DFT results

YRh3Ga2 [P6/mmm] / rev-vdW-DF2 / volume: 17 Å³/atom